- HgZn2S2Te in Imm2: r2SCAN average volume per atom 24.3 A^3/atom
- Ag2Ba2S2Se in C2/m, +3% biaxial strain in the (001) plane: HSE06 average volume per atom 30.4 A^3/atom